DFT results

Within r²SCAN+rVV10, Tl₂H₂Te (R3̄m) is found to have an avg. Bader charge (Tl) of 0.42 e, an avg. Bader charge (H) of -0.02 e and an avg. Bader charge (Te) of -0.79 e.
EuKS₂ (R3̄m) was studied in r²SCAN+rVV10, where its slope of ln(magnetic moment) vs. ln(volume) equals 0.11 and its bulk modulus of elasticity equals 41.4 GPa.
PtF4 (P2/c) was studied in r²SCAN+rVV10, where its effective mass of holes in the [101] direction equals 3.6 m₀ and its effective hole mass parallel to b equals 4.2 m₀.
BaCu5Au7 (Imm2) was studied in r2SCAN meta-GGA, where its mean Bader basin volume V_Bader of Ba equals 21.6 Å³, its mean Bader basin volume V_Bader of Cu equals 12.2 Å³ and its mean Bader basin volume V_Bader of Au equals 19.8 Å³.
Within r²SCAN+rVV10 shifted to the HSE06 gap, Tl3Ho2TmSe6 (C2/m) (remark: 4f levels left out) is found to have a calculated absorption onset relative to the band gap of 1.31 eV, a lowest photon energy with direct absorption coefficient α_dir ≥ 10 μm⁻¹ of 3.41 eV, a linear absorption coefficient (direct transitions, 589 nm) of 0.00 per μm and a maximum theoretical PV efficiency for a 0.5-micrometer-thick absorber (direct absorption only) of 3.1 %.
In₂NiY (Cmcm) was studied in r2SCAN meta-GGA, where its Re(ε) at 633 nm equals -0.36 and its ε2 at 633 nm equals 19.
Within r2SCAN meta-GGA, La2Ni3Si6 (Cmmm) is found to have a K0 of 125 GPa.
KCaInCl6 (P-31c) was studied in HSE06 hybrid DFT, where its calculated lowest direct bandgap equals 5.40 eV and its calculated Eg^SOC equals 5.36 eV.
Ba3In2O5Te (P4/mmm) was studied in GW (G0W0@HSE06), where its calculated lowest direct bandgap equals 1.53 eV, its Z factor at the valence band edge equals 0.80 and its QP renormalization factor Z_CBM equals 0.83.
Within r²SCAN+rVV10, C₁₃H₁₄N₂O₅S (P1̄) is found to have a closest C–S contact distance of 1.68 Å.
BaGa7 (C2/m) was studied in r2SCAN meta-GGA, where its mean Bader basin volume V_Bader of Ba equals 27.4 Å³ and its mean Bader basin volume V_Bader of Ga equals 20.9 Å³.
Within r²SCAN+rVV10, Tl2PrPmS4 (P2/m) is found to have a closest Pm–S contact distance of 2.83 Å, a closest Pr–S contact distance of 2.86 Å and a closest Tl–S contact distance of 3.22 Å.